First-principles data

## hcp copper (space group P6₃/mmc, no. 194), +2% biaxial strain in the (0001) plane
r²SCAN results
electronic DOS in a window of about ±0.4 eV centered on the Fermi energy: 0.303 states/eV per atom

## TiAuCu₂ (space group P4/mmm, no. 123)
PET-OMat-S (machine-learned potential) results
remark: without LO-TO splitting
highest Γ-point phonon frequency: 226 1/cm

## TaVN (space group P4/nmm, no. 129), neutral interstitial nitrogen (Nᵢ), 24-atom host supercell, chemical potentials taken from the elemental phases
PET-OMAD-S (machine-learned potential) results
energy of formation: -1.15 eV

## NiCuAl5 (space group R3m), neutral Ni-on-Cu antisite, 28-atom cell
GGA-PBEsol results
average outward displacement of the defect's nearest neighbors: -0.022 Å
displacement d_max of the most displaced host atom: 0.049 Å

## Al₂NP(11-20) (space group P3m1, no. 156), film thickness 3.5 Å
DFT-LDA results
remark: doubtful: it includes the strain energy of another functional's geometry
surface formation energy: 0.63 J m⁻²

## HfPtS4 (space group P2/m), sheet, 1 layer
PBE+D3(BJ) results
remark: doubtful: the cell's symmetry or starting geometry may have kept it from a lower structure
harmonic average of the effective mass of holes over crystal directions: 0.677 mₑ

## 6H-silicon carbide, gallium substitutional on silicon (Ga_Si) (site 1 of 3), 1 out of 24
GGA-PBEsol results
remark: doubtful
substitution energy E_sub: 2.54 eV

## GaAlTeO6 (space group P-421m), (100) surface, 9.1 Å film
HSE06@PBE results
electron affinity: 6.39 eV

## ordered Ga₀.₂Al₀.₈Sb (space group R3m, no. 160)
r²SCAN results
computed energy band gap: 0.99 eV
experimental value: Ga0.2Al0.8Sb (alloy, F-43m): band gap 1.49 eV (300 K, cast ingot, p-type 8.6e17 to 2.8e18 cm-3, optical)

## YScTa₂O₈ (space group P2, no. 3)
GGA-PBE results
remark: doubtful
electron effective mass m*: 1.79 mₑ

## 6H-zinc(II) sulfide(10-10) (space group P6₃mc, no. 186), film thickness 7.6 Å
PBE+D4 results
remark: doubtful: it includes the strain energy of another functional's geometry
surface formation energy: 1.01 J m⁻²

## Ca₂AgGe(010) (space group Amm2, no. 38), film thickness 7.7 Å
GGA-PBEsol results
vacuum work function: 3.02 eV

## TaW (space group P2/m)
PET-OMat-S (machine-learned potential) results
mean atomic volume: 17.1 Å3/atom

## L10 NiFe (space group P4/mmm), (101) surface, 8.2 Å film
GGA-PBEsol results
electronic DOS in a window of about ±0.2 eV centered on the Fermi energy: 0.900 states/eV per atom
spin polarisation near the Fermi level: -63.99 %
maximum local spin moment: 2.911 μ_B

## InGaSSe (space group R3m), sheet, 1 layer
PBE+D3 results
computed energy band gap: 1.90 eV

## ordered Mg₀.₂₅Zn₀.₇₅S (space group P-43m, no. 215)
PET-OMat-S (machine-learned potential) results
excess enthalpy over a mechanical mixture of F-43m ZnS and F-43m MgS: 9.726 meV per atom

## VSnS₂Se₂ (space group C2/m, no. 12)
PBE+D3(BJ) results
mean atomic volume: 21.3 Å3/atom

## CoFe(010) (space group Cmmm, no. 65), film thickness 12.0 Å
GGA-PBEsol results
average nearest-neighbor distance: 2.400 Å
film thickness t from the outermost nuclear positions: 10.11 Å
shortest nearest-neighbor distance: 2.358 Å

## SnGeCSi5 (space group Amm2)
GGA-PBE results
formation energy: 0.39 eV/atom

## ordered InP₀.₅Sb₀.₅(11-20) (space group R3m, no. 160), film thickness 4.4 Å
GGA-PBE results
computed energy band gap: 1.44 eV

## rock-salt rubidium bromide(110) (space group Fm-3m, no. 225), film thickness 14.9 Å
PBE0@PBE results
E_vac − E_VBM: 6.74 eV

## DyMn2Si2 (space group I4/mmm)
GGA-PBEsol results
lattice parameter a: 3.852 Å
lattice constant c: 10.14 Å
crystallographic density Dx: 7.253 g/cc
average nearest-neighbor distance: 2.461 Å
shortest nearest-neighbor distance: 2.330 Å
experimental value: a = 3.923, c = 10.453 Å (ThCr2Si2 type, powder, X-ray diffraction)

## LiZrSiP(100) (space group P4/nmm, no. 129), film thickness 5.3 Å
DFT-LDA results
surface formation energy: 2.19 J m⁻²

## ordered Sb₂S₁.₅Te₁.₅(010) (space group C2/m, no. 12), film thickness 4.1 Å
DFT-LDA results
electron affinity: 3.83 eV